wurtzite GeC (P63mc), (10-10) surface, 16.9 Å film, hydrogen-capped | PBE+D3(BJ) | ionization energy: 4.34 eV
GeSi9 (Cm) | MACE-MPA-0 (machine-learned potential) | cell volume per atom: 20.7 Å^3/atom
magnesium lithium phosphide (MgLiP) (P6̄2m), (101̄0) facet, slab thickness = 11.3 Å | LAK | E_vac − E_CBM: 2.80 eV
Sn₂GeSTe₂ (P3m1) | DFT-PBEsol | calculated lowest direct band-gap energy E_dir: 0.197 eV
yttrium gallium aluminum nitride (Y₂Ga₂AlN₅) (Cm) | PET-OMAD-S (machine-learned potential) | cell volume per atom: 11.9 Å^3/atom
wurtzite GaAs (101̄0), slab thickness = 14.0 Å | DFT (LDA) | ionization energy: 5.01 eV [experiment: GaAs (F-43m): ionisation energy 5.47 eV (vacuum-cleaved surface)]
Sr2ZrTiO6 (I4/m) | DFT-PBE (remark: doubtful: it includes the strain energy of another functional's geometry) | heat of formation: -3.19 eV per atom
niobium molybdenum arsenide (NbMoAs₂) (P3̄m1), germanium dopant on an arsenic site (site 2 of 2), 1/16 substitution | DFT-PBE (remark: doubtful: it includes the strain energy of another functional's geometry) | substitution energy E_sub: 0.39 eV